Calculated properties

Formula, Symmetry, Theory, Result
ZrMn₄P₂, #136, r2SCAN, D(EF) 0.67 per eV per atom
Sr₂CaGe₂, #127, r2SCAN, NN Ge–Ge separation 2.56 angstrom; nearest-neighbour Ca–Ge distance 3.25 angstrom; nearest-neighbour Sr–Ge distance 3.33 angstrom
C14H12CoN2O10, P-1, r²SCAN+rVV10, electric field gradient (EFG) Vzz at nitrogen nuclei -7.60 ×10²¹ V/m²; EFG asymmetry (N) 0.22; abs(CQ) for N 3.76 MHz; highest ν_NQR(N) 3.03 MHz; electric field gradient (EFG) Vzz at cobalt nuclei -16.8 ×10²¹ V/m²; EFG asymmetry (Co) 0.36
CsTbP₄O₁₂, #4, r2SCAN, G 31.0 GPa; Young's modulus 79.0 GPa; Poisson ratio 0.27; volumetric mass density 3.68 g cm⁻³; B 57.2 GPa; universal elastic anisotropy index 0.30